Computed values

r²SCAN+rVV10 run on Rb4LiSc2CuP4 (Pmm2) finished: net spin moment = 0.00 μB/atom
DFT (r2SCAN) run on osmium iridium phosphide Os2IrP6 (Pnnm) finished: net spin moment = 0.00 μB/atom
r²SCAN+rVV10 run on AsCsS3 (Cmce) finished: net spin moment = 0.00 μB/atom
r²SCAN0 run on Ca7F48LiTe8 (I4mm) (remark: the magnetic order is undecided) finished: net spin moment = 0.02 μB/atom
DFT (r2SCAN) run on Mg3CdO4 (Cmmm) finished: net spin moment = 0.00 μB/atom
DFT (r2SCAN) run on cobalt telluride CoTe (R3m) (remark: the magnetic order is undecided) finished: net spin moment = 0.00 μB/atom
DFT (r2SCAN) run on ordered Zr3Ge0.5Si0.5 (P-4) finished: net spin moment = 0.00 μB/atom
DFT (r2SCAN) run on TiFe5Si2 (P4/mmm) (remark: the magnetic order is undecided) finished: net spin moment = 0.51 μB/atom
r²SCAN+U run on CuO24Sr7Ta4V4 (P1) finished: net spin moment = 0.17 μB/atom
DFT (r2SCAN) run on gold titanium nitride Au3Ti8N6 (R3m) finished: net spin moment = 0.00 μB/atom
r²SCAN+rVV10 run on Hf6Ga3Ge6SiTe2 (Imm2) finished: net spin moment = 0.00 μB/atom
DFT (r2SCAN) run on Ni3Se4 (Fd-3m) finished: net spin moment = 0.06 μB/atom